Calculated properties

We ran DFT (LDA) on Al2NiIr2Zr3Mg in Amm2 and found that its calculated band gap is 0.00 eV. When Si3CGe2 in I-4m2 is calculated with HSE12s, the calculated band gap is 0.00 eV. When the cadmium antimonide CdSb2 in P-3m1 is calculated with DFT (r2SCAN), the calculated band gap is 0.00 eV. We ran DFT (PBEsol) on the Pt-Pb compound Pt3Pb in Pm-3m (on the lattice of Pt3Al) and found that its calculated band gap is 0.00 eV. When the tin carbide Sn9C in R3m is calculated with HISS, the calculated band gap is 0.00 eV. We ran LAK on Al6AsN5 in P31m and found that its calculated band gap is 3.86 eV. We ran DFT (PBEsol) on InB3Sb4 in P-4m2 and found that its calculated band gap is 0.00 eV. We ran SCAN+rVV10 on the barium silver aluminum silicide BaAgAl2Si in Imm2 (on the lattice of BaMgAl2Si) and found that its calculated band gap is 0.00 eV.